DFT results

We ran DFT (PBE) on a (111)-oriented face-centered cubic cobalt surface (10.1 Å thick film) and found that its DOS near E_F (about ±0.2 eV) is 1.147 states/eV per atom, its spin polarization P close to the Fermi level is -73.58 % and its largest on-site spin moment is 1.734 Bohr magnetons.